Task: estimate the r2SCAN + T-matrix and Boltzmann transport result for a nickel interstitial defect in zinc-blende BAs (neutral) (remark: this method missed its lab check; rough, as an atom is too loosely held to be harmonic).
Answer: defect density required to reduce the lattice thermal conductivity by 10% at 300 K 1.3e+18 per cm³ and defect density required to reduce the lattice thermal conductivity by 50% at 300 K 1.4e+19 per cm³

Task: estimate the r2SCAN + T-matrix and Boltzmann transport result for aluminum-site arsenic in corundum (Al<sub>2</sub>O<sub>3</sub>) (charge +2, no free-carrier scattering, averaged over directions) (remark: this method missed its lab check on dopants that give free carriers; the defect's scattering is probably a little low).
Answer: defect density required to reduce the lattice thermal conductivity by 10% at 300 K 4.8e+19 per cm³ and defect density required to reduce the lattice thermal conductivity by 50% at 300 K 9e+20 per cm³

Task: estimate the r2SCAN + T-matrix and Boltzmann transport result for a boron interstitial defect in zinc-blende GaAs (space group F-43m, No. 216) (charge +1, no free-carrier scattering) (remark: this method missed its lab check on dopants that give free carriers; the defect's scattering is probably a little low).
Answer: defect density required to reduce the lattice thermal conductivity by 10% at 300 K 6.5e+18 per cm³ and defect density required to reduce the lattice thermal conductivity by 50% at 300 K 1.1e+20 per cm³

Q: What does HSE06 (partly with r2SCAN force constants) + T-matrix and Boltzmann transport give for substitutional beryllium in Si-I (charge -2, no free-carrier scattering) (remark: the same calculation in r2SCAN missed its lab check on dopants that give free carriers)?
A: The defect density required to reduce the lattice thermal conductivity by 10% at 300 K is 4.4e+19 per cm³ and the defect density required to reduce the lattice thermal conductivity by 50% at 300 K is 6.3e+20 per cm³.

Q: What does r2SCAN + T-matrix and Boltzmann transport give for aluminum-site platinum in w-AlN (charge -3, Pt relaxed off the site, no free-carrier scattering, averaged over directions) (remark: this method missed its lab check on dopants that give free carriers; the defect's scattering is probably a little low)?
A: The defect density required to reduce the lattice thermal conductivity by 10% at 300 K is 9.9e+17 per cm³ and the defect density required to reduce the lattice thermal conductivity by 50% at 300 K is 2e+19 per cm³.

Task: estimate the PBEsol (partly with r2SCAN force constants) + T-matrix and Boltzmann transport result for indium-site lithium in GaInZnO<sub>4</sub> (space group R3m, No. 160) (ordered model, charge -2, no free-carrier scattering, averaged over directions) (remark: the same calculation in r2SCAN missed its lab check on dopants that give free carriers; the defect's scattering is probably a little low; the real, disordered material conducts heat much less well; rough, as an atom is too loosely held to be harmonic).
Answer: defect density required to reduce the lattice thermal conductivity by 10% at 300 K 3.8e+19 per cm³ and defect density required to reduce the lattice thermal conductivity by 50% at 300 K 5.8e+20 per cm³

Q: What does PBEsol (partly with r2SCAN force constants) + T-matrix and Boltzmann transport give for a lithium interstitial defect in 4H-SiC (4H polytype, charge +1, no free-carrier scattering, averaged over directions) (remark: the same calculation in r2SCAN missed its lab check on dopants that give free carriers; the defect's scattering is probably a little low)?
A: The defect density required to reduce the lattice thermal conductivity by 10% at 300 K is 4.1e+19 per cm³ and the defect density required to reduce the lattice thermal conductivity by 50% at 300 K is 8e+20 per cm³.

Q: What does PBEsol (partly with r2SCAN force constants) + T-matrix and Boltzmann transport give for indium-site silver in bixbyite In<sub>2</sub>O<sub>3</sub> (C2-symmetric In site, neutral) (remark: the same calculation in r2SCAN missed its lab check; the change in the bonds probably reaches beyond the atoms calculated)?
A: The defect density required to reduce the lattice thermal conductivity by 10% at 300 K is 2.2e+20 per cm³.

Q: What does PBEsol (partly with r2SCAN force constants) + T-matrix and Boltzmann transport give for boron-site magnesium in zinc-blende BP (space group F-43m, No. 216) (charge -1, no free-carrier scattering) (remark: the same calculation in r2SCAN missed its lab check on dopants that give free carriers)?
A: The defect density required to reduce the lattice thermal conductivity by 10% at 300 K is 1.5e+18 per cm³ and the defect density required to reduce the lattice thermal conductivity by 50% at 300 K is 3.2e+19 per cm³.

Q: What does r2SCAN + T-matrix and Boltzmann transport give for the O vacancy in beta-Ga<sub>2</sub>O<sub>3</sub> (space group C2/m, No. 12) (threefold (two octahedral Ga neighbors) O site, neutral, averaged over directions) (remark: this method missed its lab check; a lower structure may have been missed; this charge state may not be the stable one)?
A: The defect density required to reduce the lattice thermal conductivity by 10% at 300 K is 3.3e+19 per cm³ and the defect density required to reduce the lattice thermal conductivity by 50% at 300 K is 7e+20 per cm³.

Q: What does r2SCAN + T-matrix and Boltzmann transport give for silicon-site arsenic in β-Si<sub>3</sub>N<sub>4</sub> (space group P6<sub>3</sub>/m, No. 176) (charge -1, As relaxed off the site, like an interstitial beside a vacancy, no free-carrier scattering, averaged over directions) (remark: this method missed its lab check on dopants that give free carriers; the defect's scattering is probably a little low; may not be converged in the phonon mesh; this method makes the pure crystal's conductivity far too high; a defect's relative effect may be much too large)?
A: The defect density required to reduce the lattice thermal conductivity by 10% at 300 K is 3.8e+18 per cm³ and the defect density required to reduce the lattice thermal conductivity by 50% at 300 K is 5.6e+19 per cm³.

Q: What does HSE06 (partly with r2SCAN force constants) + T-matrix and Boltzmann transport give for a boron interstitial defect in cubic diamond (C) (charge +1, no free-carrier scattering) (remark: the same calculation in r2SCAN missed its lab check on dopants that give free carriers; from a small supercell, whose images affect the defect strongly)?
A: The defect density required to reduce the lattice thermal conductivity by 10% at 300 K is 1.2e+18 per cm³ and the defect density required to reduce the lattice thermal conductivity by 50% at 300 K is 1.6e+19 per cm³.